Calculated properties

NaVS2 (space group R3m), +2% uniaxial strain along [11-20] by r2SCAN (remark: not the ground state) → magnetic moment 0.50 μB per atom
CsMnF6 (space group R-3m), at the lattice parameters of CsReF6 by AM05+SOC → magnetic moment 0.25 μB per atom
Ti2Ag (space group Cmcm) by vdW-DF-cx → magnetic moment 0.02 μB per atom
Ni5Si (space group Cmmm), ε_biax = -0.8% in the (001) plane by PBEsol → magnetic moment 0.07 μB per atom
Mn3FeNi4 (space group P4/mmm) by r2SCAN → magnetic moment 2.25 μB per atom
Sr2CuFeO3Se (space group P4/nmm), at the lattice parameters of Ca2CuFeO3Se by PBEsol → magnetic moment 0.52 μB per atom
FePt6Ni (space group P4/mmm) by PBEsol → magnetic moment 0.60 μB per atom
CoAl5 (space group P-3m1), on the lattice of PtAl5 by PBEsol → magnetic moment 0.09 μB per atom
TiV3Te8 (space group R-3m), UUD spin structure by r2SCAN+D3(BJ) → magnetic moment 0.14 μB per atom
LiCrS2 (space group C2/m), under 1.5 GPa by PBEsol+U → magnetic moment 0.00 μB per atom
Nb2CoAl4 (space group Cm) by PBEsol → magnetic moment 0.06 μB per atom
K2Ag2TiS4 (space group C2) by PBEsol → magnetic moment 0.03 μB per atom